| formula | case | theory | remark | ¹⁷O quadrupolar coupling constant C_Q [MHz] | quadrupole asymmetry parameter η |
|---|---|---|---|---|---|
| amorphous InGaZnO4 | O atom (bonded to 3 In and 1 Ga; 2.63 Å from the defect) at an O vacancy holding one H (charge -1; as H on metal; the missing O was bonded to 1 In, 1 Ga and 1 Zn; nearest metals In at 1.8 Å, Zn at 1.9 Å, Ga at 2.1 Å, In at 2.7 Å and In at 3.5 Å) | r²SCAN | such values missed their lab check; a learned potential made the glass; it may ionize in a larger cell; metals trap two of the electrons, and in HSE06 such forms are almost never as stable as charge +1 | 3.03 | 0.76 |